Simulation summary

## SnPb5O8 (P42212)
optB86b-vdW results
calculated Eg: 1.4 eV

## Hf2O9Pb3Zr (No. 38)
optB86b-vdW results
calculated Eg: 2.7 eV

## Ge2NiPd(100) surface (No. 31), film 3.5 angstroms in thickness
optB86b-vdW results
calculated Eg: 0.0 eV

## Nb2WMo2 (Fmm2)
SCAN results
calculated Eg: 0.0 eV

## O4SiSn (No. 47)
HSE06@PBE results
calculated Eg: 3.7 eV

## CSi7 (No. 8)
r2SCAN results
calculated Eg: 0.0 eV

## Au2Pd(001) surface (No. 139), film 12.1 angstroms in thickness
r2SCAN results
calculated Eg: 0.0 eV

## NbSi2, (0001) film, about 13 Å thick, with Mo for the outermost Nb
vdW-DF2 results
calculated Eg: 0.0 eV